First-principles data

When Zn$_{3}$Cd$_{2}$MgO$_{6}$ (space group C222) (+0.5% equibiaxial strain in (010)) is calculated with PBE, the first-shell Zn bond distance (max.) is 2.033 Å and the strain along the (010) plane normal is -0.773 %. When RuRhNiAl3 (space group P4mm) is calculated with SCAN, the calculated energy gap is 0.00 eV.